DFT results

PET-OMAD-S+D3(BJ) (machine-learned potential) gives Ga₅AlP₂As₄ (R3) a shear modulus (Hill average) of 39.14 GPa, a Young's modulus (Hill average) of 100.1 GPa, an elastic constant C11 of 133.1 GPa, an elastic constant C12 of 57.42 GPa, an elastic constant C13 of 35.27 GPa and an elastic constant C33 of 157.3 GPa.

DFT (r2SCAN) predicts that YAl₂N₃ (Cm) (with the lattice vectors of InAl₂N₃) has a calculated smallest direct gap of 3.270 eV.

DFT-PBEsol predicts that PtCu (Amm2) has a density of states within about 0.2 eV of the Fermi level of 0.816 states/eV per atom and a mean Fermi velocity of 4.539 10⁵ m/s.

PET-OMAD-S (machine-learned potential) predicts that SnMgSeTe (R3m) has an elastic constant C44 of 30.72 GPa, a Poisson's ratio (Hill average) of 0.285, a longitudinal speed of sound in a polycrystal of 3.765 km/s, a transverse speed of sound in a polycrystal of 2.065 km/s and an elastic Debye temperature of 231.4 K.

DFT-PBEsol gives B₅AlN₆ (R3) a calculated smallest direct gap of 5.418 eV.

DFT-PBEsol gives Pt3PdGe2Si2 (Pm) a volume of 15.4 Å³/atom.

GFN1-xTB (tight binding) predicts that NbSi₆C₅Ge₂ (R3m) has a density of states within about 0.4 eV of the Fermi level of 0.390 states/eV per atom.

hybrid DFT (HSE06) gives orthorhombic perovskite rubidium niobate ((001) biaxial strain, ε = -3%) a calculated band gap of 3.57 eV.

DFT (r2SCAN) gives NiInSi (I4mm) a density of states within about 0.2 eV of the Fermi level of 0.508 states/eV per atom and a mean Fermi velocity of 8.060 10⁵ m/s.

DFT-PBE predicts that LiAgV₂O₄ (P2/m) has a density of 4.898 g/cm³, a mean distance to the nearest neighbour of 1.982 Å, a lattice constant a of 5.074 Å, a lattice constant b of 3.087 Å, a lattice constant c of 6.320 Å and a β of the conventional cell of 106.0 °.

DFT-PBEsol predicts that Ga₂AlN₃ (Cmc2₁) ((001) biaxial strain, ε = -1.6%) has a volume of 10.8 Å³/atom.

DFT-PBEsol predicts that Ba₃LaTaAl₃O₁₂ (Amm2) has a formation energy of -3.04 eV/atom.